formula & system & functional & remark & imaginary normal-mode frequency with the remainder of the glass matrix immobilized [cm-1] & r(Si_attacked···Si_leaving) [angstrom] & Si(attacked)–H(attacking, from the molecule) distance [angstrom] & d(H_attacking–H_transferred) [angstrom] & distance between the leaving Si and the transferred H [angstrom] \\
\hline
amorphous SiOₓ with x = 1.75 (modelled as Si40O70) & reaction Si-Si + H2 → Si-H + H-Si of one molecule with one Si-Si bond, at one 2.37 Å bond picked for a low transition state and for a low product, with the attacked Si bonded to 3 O and 1 Si, and the leaving Si to 3 O and 1 Si at angles of 107°, 110° and 112° to the bond, at the transition state & r²SCAN+rVV10 & the glass is a bond-switching model; other bonds change too & 1217 & 2.74 & 1.72 & 1.15 & 1.81 \\